Computed values

We ran r²SCAN on NbRhGe (niobium rhodium germanide) (space group F4̄3m) (at T = 300 K) and found that its cutoff frequency for 50% of the phonon heat transport in 100 nm grains is 122 cm-1 and its cutoff frequency for 90% of the phonon heat transport in 100 nm grains is 194 cm-1. When CsZn₂(BO₃)Cl₂ (space group R32) (at T = 300 K) is calculated with r²SCAN, the cutoff frequency for 50% of the phonon heat transport in 100 nm grains is 53 cm-1 and the cutoff frequency for 90% of the phonon heat transport in 100 nm grains is 186 cm-1. When Ba₂Lu₂O₅ (barium lutetium oxide) (space group Ima2) (at T = 600 K) is calculated with r²SCAN, the cutoff frequency for 50% of the phonon heat transport in 100 nm grains is 42 cm-1 and the cutoff frequency for 90% of the phonon heat transport in 100 nm grains is 242 cm-1. When LiRaYS3 (space group Cmcm) (at 300 K) is calculated with r²SCAN, the cutoff frequency for 50% of the phonon heat transport in 100 nm grains is 77 cm-1 and the cutoff frequency for 90% of the phonon heat transport in 100 nm grains is 192 cm-1. We ran r²SCAN on NaBeSb (sodium beryllium antimonide) (space group P6₃/mmc) (at T = 600 K) and found that its cutoff frequency for 50% of the phonon heat transport in 100 nm grains is 85 cm-1 and its cutoff frequency for 90% of the phonon heat transport in 100 nm grains is 179 cm-1. We ran r2SCAN+U on La2AlCrO6 (space group C2/m) (at 600 K) and found that its cutoff frequency for 50% of the phonon heat transport in 100 nm grains is 111 cm-1 and its cutoff frequency for 90% of the phonon heat transport in 100 nm grains is 427 cm-1. When BeCdSn₂As₄ (beryllium cadmium tin arsenide) (space group I4̄) (at T = 600 K) is calculated with r2SCAN+rVV10, the cutoff frequency for 50% of the phonon heat transport in 100 nm grains is 49 cm-1 and the cutoff frequency for 90% of the phonon heat transport in 100 nm grains is 109 cm-1. When CoSO₄ (cobalt sulfate) (space group Cmcm) (at T = 600 K) is calculated with r2SCAN+U, the cutoff frequency for 50% of the phonon heat transport in 100 nm grains is 100 cm-1 and the cutoff frequency for 90% of the phonon heat transport in 100 nm grains is 293 cm-1. We ran r2SCAN+rVV10 on antifluorite sodium telluride (at T = 300 K) and found that its cutoff frequency for 50% of the phonon heat transport in 100 nm grains is 54 cm-1 and its cutoff frequency for 90% of the phonon heat transport in 100 nm grains is 144 cm-1. When CsSr₂Cl₅ (cesium strontium chloride) (space group Immm) (at T = 300 K) is calculated with r2SCAN+rVV10, the cutoff frequency for 50% of the phonon heat transport in 100 nm grains is 57 cm-1 and the cutoff frequency for 90% of the phonon heat transport in 100 nm grains is 154 cm-1. We ran r2SCAN+U+rVV10 on CaPbMnCl₆ (calcium lead manganese chloride) (space group P3̄1c) (at T = 300 K) and found that its cutoff frequency for 50% of the phonon heat transport in 100 nm grains is 31 cm-1 and its cutoff frequency for 90% of the phonon heat transport in 100 nm grains is 155 cm-1. We ran r²SCAN on Lu₂O₂S (lutetium oxysulfide) (space group P3̄m1) (at T = 300 K) and found that its cutoff frequency for 50% of the phonon heat transport in 100 nm grains is 90 cm-1 and its cutoff frequency for 90% of the phonon heat transport in 100 nm grains is 188 cm-1. When tetragonal bismuth oxyiodide (space group P4/nmm) (at T = 300 K) is calculated with r2SCAN+rVV10, the cutoff frequency for 50% of the phonon heat transport in 100 nm grains is 51 cm-1 and the cutoff frequency for 90% of the phonon heat transport in 100 nm grains is 256 cm-1. We ran r2SCAN+rVV10 on ordered SnSe₀.₂₅S₀.₇₅ (space group Pm) (at T = 300 K) and found that its cutoff frequency for 50% of the phonon heat transport in 100 nm grains is 49 cm-1 and its cutoff frequency for 90% of the phonon heat transport in 100 nm grains is 111 cm-1. We ran r²SCAN on Ba₃Rh₂O₉ (barium rhodium oxide) (space group R3̄c) (at T = 600 K) and found that its cutoff frequency for 50% of the phonon heat transport in 100 nm grains is 53 cm-1 and its cutoff frequency for 90% of the phonon heat transport in 100 nm grains is 250 cm-1. We ran r2SCAN+rVV10 on Ba₃VS₅ (barium vanadium sulfide) (space group Pnma) (at T = 300 K) and found that its cutoff frequency for 50% of the phonon heat transport in 100 nm grains is 35 cm-1 and its cutoff frequency for 90% of the phonon heat transport in 100 nm grains is 110 cm-1. When FeTaTe3 (space group P21/m) (at 600 K) is calculated with r2SCAN+rVV10, the cutoff frequency for 50% of the phonon heat transport in 100 nm grains is 42 cm-1 and the cutoff frequency for 90% of the phonon heat transport in 100 nm grains is 80 cm-1. When La3Si2O8F (space group C2/c) (at 300 K) is calculated with r²SCAN, the cutoff frequency for 50% of the phonon heat transport in 100 nm grains is 60 cm-1 and the cutoff frequency for 90% of the phonon heat transport in 100 nm grains is 376 cm-1. We ran r²SCAN on AgAlCr₄S₈ (silver aluminum chromium sulfide) (space group F4̄3m) (at T = 300 K) and found that its cutoff frequency for 50% of the phonon heat transport in 100 nm grains is 68 cm-1 and its cutoff frequency for 90% of the phonon heat transport in 100 nm grains is 212 cm-1. We ran r²SCAN on ScNbO₄ (scandium niobate) (space group C2/m) (at T = 300 K) and found that its cutoff frequency for 50% of the phonon heat transport in 100 nm grains is 101 cm-1 and its cutoff frequency for 90% of the phonon heat transport in 100 nm grains is 347 cm-1. We ran r²SCAN on BiMgIO₆ (space group P312) (at T = 300 K) and found that its cutoff frequency for 50% of the phonon heat transport in 100 nm grains is 77 cm-1 and its cutoff frequency for 90% of the phonon heat transport in 100 nm grains is 387 cm-1. We ran r2SCAN+U on CoF₂ (cobalt(II) fluoride) (space group Pa3̄) (at T = 300 K) and found that its cutoff frequency for 50% of the phonon heat transport in 100 nm grains is 102 cm-1 and its cutoff frequency for 90% of the phonon heat transport in 100 nm grains is 228 cm-1. When SrCaCdP₂ (strontium calcium cadmium phosphide) (space group Cmc2₁) (at T = 300 K) is calculated with r2SCAN+rVV10, the cutoff frequency for 50% of the phonon heat transport in 100 nm grains is 52 cm-1 and the cutoff frequency for 90% of the phonon heat transport in 100 nm grains is 168 cm-1. We ran r²SCAN on Zr₂Ni₂AlBi intermetallic (space group I4̄2d) (at T = 600 K) and found that its cutoff frequency for 50% of the phonon heat transport in 100 nm grains is 69 cm-1 and its cutoff frequency for 90% of the phonon heat transport in 100 nm grains is 140 cm-1.